MnCo2Ni9 (space group P4/mmm, #123)
functional: LDA+SOC
net magnetization: 1.00 Bohr magnetons per atom

Ca3Ag3BiP2 (space group P-6)
functional: DFT-LDA
remark: without LO-TO splitting
highest optical phonon frequency at Γ: 252 cm^-1

LaAu (space group Pnma)
functional: optB88-vdW
V/N: 27.4 Å³/atom

SnZn5SeTe5 (space group Cm, #8)
functional: HSE06 hybrid DFT
calculated lowest direct band-gap energy E_dir: 1.281 eV

Ti3Pd5 (space group P4/mmm, #123)
functional: DFT (PBEsol)
density of electronic states g(E) within roughly 0.2 eV on either side of the Fermi level: 0.667 states/eV per atom

Ba2AuAg3Sn4 (space group P-4m2)
functional: PET-OMAD-S (machine-learned potential)
V/N: 25.7 Å³/atom

Cs2TlCl5 (space group I4mm), -1.5% uniaxial strain along [110]
functional: DFT (PBEsol)
m_e*: 0.59 m_e

SrTiN2O8 (space group C2/c, #15), under biaxial strain of -3.6% in the (100) plane
functional: DFT (PBEsol)
V/N: 11.0 Å³/atom

americium disulfide (space group P21/m, #11)
functional: DFT-LDA
remark: not the ground state
density of electronic states g(E) within roughly 0.4 eV on either side of the Fermi level: 1.531 states/eV per atom
highest spin moment of any atom: 5.698 μB

barium tungstate (space group I41/amd, #141)
functional: vdW-DF2
bulk elastic modulus: 54 GPa
measured: BaWO4 (I41/a): bulk modulus 57 GPa

KYIn2Cl6 (space group R3, #146), +1.5% [1-100]/[0001] shear strain
functional: MACE-MPA-0 (machine-learned potential)
ΔE vs. the undeformed cell: 0.116 meV/atom
τ_shear: 0.072 GPa

lead metavanadate (space group P-31m, #162)
functional: DFT (PBEsol)
remark: doubtful: the gap is so narrow that the bands may be inverted
m_e*: 1.93 m_e